Crystal  Case  Theory  Remark  Result
near-interface V_Ga-2H complex at Al2SiO5 on GaN(0001)  3.5 Å into the GaN from interface 1, the Ga face, (0001), of GaN against Al2SiO5  hybrid DFT (HSE06)  one site in one model; a metastable level; includes a wider rearrangement of the stack; an unsure charge correction; a broken-symmetry spin state; this method missed its lab check  ε(+2/+1) − E_VBM, GaN 1.63 eV
an N vacancy with added H and F near the interface of Si3N4 on the polar faces of GaN  1.2 Å into the amorphous Si3N4 from interface 1, the Ga face, (0001), of GaN against Si3N4  DFT (r2SCAN)  one site in one model; a metastable level in HSE06; the same calculation in HSE06 missed its lab check  ε(0/-1) − E_VBM, GaN 2.29 eV
an N vacancy with added 2 H near the interface of pseudomorphic Al0.25Ga0.75N on GaN(0001)  1.0 Å into the Al0.25Ga0.75N from interface 1, the Ga face, (0001), of GaN against Al0.25Ga0.75N  HISS  one site in one model; the same calculation in HSE06 missed its lab check  ε(+3/+1) − E_VBM, GaN 1.38 eV; ε(+1/-1) − E_VBM, GaN 3.85 eV
interstitial H atom near the interface of HfO2 with GaN(0001)  4.6 Å into the amorphous HfO2 from interface 2, the N face, (000-1), of GaN against HfO2, bonded to 1 O at charge +1, bonded to 3 Hf at charge -1  TASK  one site in one model; one charge is only metastable; the H stays a proton, with its electrons on the stack's own atoms; not converged with the cell's size; the same calculation in HSE06 missed its lab check  ε(+1/0) − E_VBM, GaN 3.65 eV
V_N near the Al2O3/GaN(0001) interface  1.5 Å into the GaN from interface 1, the Ga face, (0001), of GaN against Al2O3  DFT (r2SCAN)  one site in one model; a metastable level in HSE06; the defect moves or rebonds away from this site; includes a wider rearrangement of the stack; a lower state of another sort isn't counted; the same calculation in HSE06 missed its lab check  ε(+3/+2) − E_VBM, GaN 1.34 eV
N vacancy with added Cl near the SiO2/GaN(1-100) interface  0.5 Å into the GaN from interface 1  HISS  one site in one model; includes a wider rearrangement of the stack; its depth differs with its charge; the same calculation in HSE06 missed its lab check  ε(+2/0) − E_VBM, GaN 2.82 eV